Computed values

[r2SCAN+rVV10] tetragonal Ba3SrCu2Sc2O6Te2 (P4mm): density = 6.05 g/cm³, energy above competing phases = 31 meV/atom, cohesive energy = 5.61 eV/atom
[r2SCAN+rVV10] rhombohedral Ba3Ge4Te (R3c): density = 4.98 g/cm³, energy above competing phases = 86 meV/atom, cohesive energy = 4.10 eV/atom
[r2SCAN+rVV10] Si5O(PO4)6 (R-3): density = 2.82 g/cm³, energy above competing phases = -4 meV/atom, cohesive energy = 5.88 eV/atom
[DFT (r2SCAN)] Co2O3 (Pbcn): density = 6.76 g/cm³, energy above competing phases = 43 meV/atom, cohesive energy = 4.88 eV/atom; vs measured: Co2O3 (phase not stated): density 5.18 g/cm³ (given as specific gravity)
[r2SCAN+rVV10] Tl2Zn5Te6 (Pm): density = 6.53 g/cm³, cohesive energy = 2.62 eV/atom
[r2SCAN+rVV10] orthorhombic Zn3MoN4 (Pmn21): density = 6.01 g/cm³, energy above competing phases = -115 meV/atom, cohesive energy = 4.16 eV/atom
[r2SCAN+U+rVV10] Cu5TaO6 (C2/m): density = 7.00 g/cm³, energy above competing phases = 54 meV/atom
[DFT (r2SCAN)] hexagonal Ba2RuGe3 (P-62m): density = 6.34 g/cm³, cohesive energy = 4.20 eV/atom, states at Fermi level = 0.567 per eV per atom
[DFT (r2SCAN)] monoclinic CoFe5N6 (C2): density = 5.44 g/cm³, energy above competing phases = 56 meV/atom, cohesive energy = 4.81 eV/atom, states at Fermi level = 0.13 per eV per atom
[DFT (r2SCAN)] cubic YZn2 (Fd-3m): density = 6.47 g/cm³, cohesive energy = 2.74 eV/atom, states at Fermi level = 0.518 per eV per atom
[DFT (r2SCAN)] Ta3Co2Ni4 (I4/mmm): density = 12.74 g/cm³, energy above competing phases = 56 meV/atom, cohesive energy = 5.99 eV/atom, states at Fermi level = 0.56 per eV per atom
[DFT (r2SCAN)] rhombohedral Fe8AuAl (R3m): density = 8.88 g/cm³, energy above competing phases = 39 meV/atom, cohesive energy = 4.48 eV/atom, states at Fermi level = 0.49 per eV per atom
[DFT (r2SCAN)] rhombohedral molybdenum tetraboride (R-3m): density = 5.60 g/cm³, energy above competing phases = 49 meV/atom, cohesive energy = 6.28 eV/atom, states at Fermi level = 0.16 per eV per atom; vs measured: MoB4 (hexagonal): density 6.18 g/cm³ (theoretical density from lattice)
[DFT (r2SCAN)] tetragonal La3Sn2 (P4/mbm): density = 6.44 g/cm³, energy above competing phases = 42 meV/atom, cohesive energy = 4.50 eV/atom, states at Fermi level = 0.51 per eV per atom
[r2SCAN+rVV10] monoclinic In4Se5S (C2/m): density = 5.86 g/cm³, energy above competing phases = 65 meV/atom, cohesive energy = 3.34 eV/atom
[r2SCAN+U] monoclinic Mg3RuW4O16 (P2/c): density = 7.37 g/cm³, energy above competing phases = 38 meV/atom
[r2SCAN+rVV10] tetragonal Ba5Sr3Ca8Si8 (P4mm): density = 3.19 g/cm³, energy above competing phases = 25 meV/atom, cohesive energy = 3.58 eV/atom
[r2SCAN+rVV10] monoclinic metallic silver (C2/m): density = 9.74 g/cm³, energy above competing phases = 72 meV/atom, cohesive energy = 3.10 eV/atom, states at Fermi level = 0.27 per eV per atom; vs measured: Ag (Fm-3m): density 10.53 g/cm³ (cast), cohesive energy 68 kcal/mol, or 2.95 eV per atom (at 0 K)
[DFT (r2SCAN)] calcium metaborate(I): density = 2.71 g/cm³, energy above competing phases = 22 meV/atom, cohesive energy = 6.60 eV/atom; vs measured: density 2.702 g/cm³ (I)
[DFT (r2SCAN)] hexagonal Zr2CN (P63/mmc): density = 6.73 g/cm³, cohesive energy = 7.29 eV/atom, states at Fermi level = 0.288 per eV per atom
[DFT (r2SCAN)] orthorhombic Co4Ir5 (Immm): density = 17.15 g/cm³, energy above competing phases = 71 meV/atom, cohesive energy = 5.99 eV/atom, states at Fermi level = 1.04 per eV per atom
[DFT (r2SCAN)] Ni4VW3O16 (P2): density = 7.39 g/cm³, energy above competing phases = 30 meV/atom, cohesive energy = 5.80 eV/atom, states at Fermi level = 0.25 per eV per atom
[DFT (r2SCAN)] Zr2Be16Al (R3m): density = 3.15 g/cm³, cohesive energy = 4.22 eV/atom, states at Fermi level = 0.132 per eV per atom
[DFT (r2SCAN)] ThRu2Si2 (Fddd): density = 8.92 g/cm³, cohesive energy = 6.44 eV/atom, states at Fermi level = 0.562 per eV per atom
[r2SCAN+rVV10] triclinic Li16Zn8Al16Se37S2 (P1): density = 3.76 g/cm³, energy above competing phases = 37 meV/atom, cohesive energy = 3.73 eV/atom
[DFT (r2SCAN)] tetragonal cobalt distannide (I4/mcm): density = 9.04 g/cm³, energy above competing phases = 112 meV/atom, cohesive energy = 3.64 eV/atom, states at Fermi level = 0.29 per eV per atom
[DFT (r2SCAN)] tetragonal Ba3HfO5 (I4/mcm): density = 6.65 g/cm³, energy above competing phases = 144 meV/atom, cohesive energy = 6.09 eV/atom
[DFT (r2SCAN)] trigonal Na6Hf6Ta15N28 (P-3): density = 11.17 g/cm³, energy above competing phases = 159 meV/atom, cohesive energy = 6.66 eV/atom, states at Fermi level = 0.29 per eV per atom
[DFT (r2SCAN)] monoclinic CaLaAlTiO6 (Pc): density = 5.24 g/cm³, energy above competing phases = 7 meV/atom, cohesive energy = 6.66 eV/atom
[DFT (r2SCAN)] monoclinic Hf6HgZn2C4Bi (P21/m): density = 12.03 g/cm³, energy above competing phases = 34 meV/atom, cohesive energy = 6.04 eV/atom, states at Fermi level = 0.28 per eV per atom
[DFT (r2SCAN)] ScZr2Rh2 (I4/mmm): density = 7.90 g/cm³, energy above competing phases = 0 meV/atom, cohesive energy = 6.04 eV/atom, states at Fermi level = 0.54 per eV per atom
[DFT (r2SCAN)] ScHf2Ti6N11 (C2/m): density = 6.30 g/cm³, energy above competing phases = 53 meV/atom, cohesive energy = 6.68 eV/atom, states at Fermi level = 0.23 per eV per atom